| Compound | Symmetry | Functional | ΔHf [eV per atom] |
|---|---|---|---|
| Ga5Sb3Te3 | Pmm2 | PBEsol | -0.18 |
| Cu2FeSiSe4 | Fmm2 | PBEsol | -0.22 |
| Cs2KMoBr4F2 | I4/mmm | r2SCAN | -2.08 |
| Zn3CdAs4P4 | P1 | PBEsol | -0.08 |